Calculated properties

| compound | case | functional | density of states within about 0.2 eV of the Fermi level [states/eV per atom] | spin polarisation near the Fermi level [%] | largest spin moment on one atom [μB] | energy relative to the unstrained cell [meV/atom] | uniaxial stress, positive in tension [GPa] |
|---|---|---|---|---|---|---|---|
| vacancy-ordered double perovskite dipotassium hexabromoosmate | +1% uniaxial strain along [001] | DFT (PBEsol) | 0.526 | -95.36 | 1.394 | 0.119 | 0.130 |